Calculated properties

ωB97M-V/SMD//B3LYP-D4 run on the aqueous cleavage of the Hf-N bond of HfF3-NH2 (a cluster model of the oxidised surface of a nitride of Hf) by H3PO4, 3 further explicit waters, etchant at 1 mol/L, a path on which the metal first binds the new group (remark: this method missed its lab check; the metal has fewer neighbors than in many solids, so may react far more easily than its film; the metal may hold too few waters; ωB97M-V's barriers on metals are below measured ones) finished: Gibbs energy barrier at 25 °C (largest rise from the reactants or any minimum reached first) = 48.5 kJ/mol, log10 of the Eyring rate per bond in s⁻¹ (25 °C, 1 mol/L of etchant) = 4.3
DLPNO-CCSD(T)/CBS//B3LYP-D4 plus ωB97M-V/SMD solvation run on aqueous-phase oxidation by H2O2 of the Si-H bond in silicon modeled as a SiH(SiH3)2-H cluster, 2 further explicit waters, etchant at 1 mol/L, multistep oxidation (remark: this method missed its lab check) finished: Gibbs energy barrier at 25 °C (largest rise from the reactants or any minimum reached first) = 144.2 kJ/mol, log10 of the Eyring rate per bond in s⁻¹ (25 °C, 1 mol/L of etchant) = -12.5
ωB97M-V/SMD//B3LYP-D4 run on aqueous Zn(OH)(H2O)2-SeH + HBr reaction (Zn–Se cleavage, ZnSe cluster model), 3 further explicit waters, etchant at 1 mol/L, its parts already together, an alternative to the lowest path found, direct path with no adduct (remark: this method missed its lab check; the metal has fewer neighbors than in many solids, so may react far more easily than its film; the metal may hold too few waters; ωB97M-V's barriers on metals are below measured ones) finished: Gibbs energy barrier at 25 °C (largest rise from the reactants or any minimum reached first) = 51.0 kJ/mol
PBE0-D3(BJ)/SMD//B3LYP-D4 run on hydrolytic scission of the Si–O linkage of Si(NH2)2(OH)-OSiH3, a molecular model of silicon oxynitride, facilitated by NH3 in aqueous medium, 3 further explicit waters, etchant at 1 mol/L, an alternative to the lowest path found, associative path (remark: this method missed its lab check) finished: Gibbs energy barrier at 25 °C (largest rise from the reactants or any minimum reached first) = 78.1 kJ/mol
ωB97M-V/SMD//B3LYP-D4 run on Ge-N scission by HF2⁻ at an oxidized Ge nitride surface (aqueous, cluster model GeF3-NH2), 3 further explicit waters, etchant at 1 mol/L, an alternative to the lowest path found, associative path (remark: this method missed its lab check; rough, as a constrained structure stands in for a saddle) finished: Gibbs energy barrier at 25 °C (largest rise from the reactants or any minimum reached first) = 87.6 kJ/mol
r2SCAN-D4/SMD//B3LYP-D4 run on Si–Si bond rupture in aqueous medium with HF2⁻ as the etching species (silicon represented by the cluster Si(SiH3)F2–SiH3), 4 further explicit waters, etchant at 1 mol/L, associative path (remark: this method missed its lab check) finished: Gibbs energy barrier at 25 °C (largest rise from the reactants or any minimum reached first) = 45.0 kJ/mol, log10 of the Eyring rate per bond in s⁻¹ (25 °C, 1 mol/L of etchant) = 4.9
ωB97M-V/C-PCM//B3LYP-D4 run on hydrolytic scission of the Si–N linkage of Si(OSiH3)3-NHSiH3, a molecular model of silicon oxynitride, facilitated by NH3 in aqueous medium, 3 further explicit waters, etchant at 1 mol/L, associative path (remark: this method missed its lab check; ωB97M-V's Si-N barriers are far below those from measured etch rates) finished: Gibbs energy barrier at 25 °C (largest rise from the reactants or any minimum reached first) = 67.3 kJ/mol, log10 of the Eyring rate per bond in s⁻¹ (25 °C, 1 mol/L of etchant) = 1.0
ωB97M-V/SMD//B3LYP-D4 run on the aqueous cleavage of the Si-H bond of Si(OH)-H on an edge of a ten-atom cage cut from silicon and capped with H, as on a (100) face (a cluster model of silicon) by acid hydrolysis with H3O⁺, 3 further explicit waters, etchant at 1 mol/L, direct path with no adduct (remark: this method missed its lab check; probably too high, as the hydronium must stay beside the bond) finished: Gibbs energy barrier at 25 °C (largest rise from the reactants or any minimum reached first) = 117.6 kJ/mol, log10 of the Eyring rate per bond in s⁻¹ (25 °C, 1 mol/L of etchant) = -7.8, log10 of the second-order Eyring rate constant per bond in L mol⁻¹ s⁻¹ (25 °C, dilute limit) = -7.8